Simulation summary

- (001) rock-salt YSe surface (space group Fm-3m, #225), 11.4 Å thick film: LDA (remark: doubtful: it includes the strain energy of another functional's geometry) specific surface energy 0.76 J m-2
- rhombohedral HfTiZrS3Se3 (space group R3, #146): PET-OMat-S+D3(BJ) (machine-learned potential) bulk modulus B0 41 GPa
- orthorhombic intermetallic Ir4CuAl2Ga (space group Fmm2, #42): r²SCAN+SOC DOS within ~0.4 eV of EF 0.384 states/eV per atom
- monoclinic manganese sulfide (MnS2) (space group Pm, #6): OFR2 DOS within ~0.4 eV of EF 0.211 states/eV per atom, maximum atom-resolved spin moment 2.707 μ_B; vs experimental value: MnS2 (Pa-3): ordered moment 5 μB (for Mn, 4.2 K)
- pyrite-type PdN2 (space group Pa-3, #205), Cu_Pd center, substituted fraction x = 1/16: optB86b-vdW (remark: doubtful: it includes the strain energy of another functional's geometry) substitution energy E_sub 0.27 eV
- (101) tetragonal intermetallic V5Mo4Rh surface (space group P4/mmm, #123), 8.9 Å thick film: r2SCAN theoretical bandgap energy 0.00 eV
- orthorhombic iron bismuth oxide (FeBiO4) (space group Cmmm, #65), Bi_Fe^× center, 24-atom simulation cell: PBEsol DOS within ~0.4 eV of EF 0.386 states/eV per atom, spin polarisation in the vicinity of the Fermi level -27.99 %, total spin moment ms of the cell 6.279 μ_B, maximum atom-resolved spin moment 1.956 μ_B
- LiLuTe2 (space group P-3m1), neutral Li vacancy, 36-atom cell, from the pure elements: PBEsol+D3(BJ) (remark: doubtful: it includes the strain energy of another functional's geometry) ΔEf 2.39 eV
- AsSe2 (space group C2/m), sheet, 2 layers: HSE12s theoretical bandgap energy 1.32 eV
- rhombohedral sodium lead manganese bromide (Na2PbMnBr6) (space group R3, #146), V_Na^× center (site 2 of 2), 30-atom simulation cell: r2SCAN total spin moment ms of the cell 14 μ_B, maximum atom-resolved spin moment 4.595 μ_B
- (101) tetragonal intermetallic ScV2 surface (space group I4/mmm, #139), 9.0 Å thick film: LDA DOS within ~0.2 eV of EF 1.199 states/eV per atom
- rhombohedral copper iron antimonide (CuFeSb) (space group R3m, #160), Co_Cu center (8-fold site), substituted fraction x = 1/8: PBEsol a-axis length 4.038 Å, lattice parameter c 19.73 Å, ⟨dNN⟩ (dopant site, 8-fold coordination) 2.634 Å, relative change in mean atomic volume -1.715 %
- LaAl3O6 (space group C2/c), (001) surface, 8.2 Å film: PBEsol specific surface energy 1.61 J m-2
- monoclinic ordered Sn0.5Si3.5C (space group Cm, #8), V_Si^× center (site 2 of 7), pure-element reservoirs, 30-atom supercell: rMS-RPBEl (remark: doubtful: it includes the strain energy of another functional's geometry) ΔEf 2.27 eV
- HfZr2TaSe8 (space group P2/m), neutral Zr vacancy (site 1 of 2), 24-atom cell: r²SCAN+D3(BJ) mean outward relaxation of the nearest neighbours around the defect -0.010 Å, maximum host-atom displacement Δr_max 0.211 Å
- (001) monoclinic intermetallic V2MnPd6 surface (space group C2/m, #12), 7.7 Å thick film: r2SCAN theoretical bandgap energy 0.00 eV